Calculated properties

According to r²SCAN, the recoil ejection of F from the surface of clean Cu(111) + 4.6 F/nm² (outermost F atom with 3 F-Cu bonds to the surface, recoil along the outward surface normal, 0.66 nm² cell, 0 K) has a mean length of its F-Cu bonds to the surface (before the kick) of 2.07 Å, a Bader charge of the kicked F (before the kick) of -0.71 e and a mean Bader charge of the Cu bonded to it (before the kick) of 0.20 e.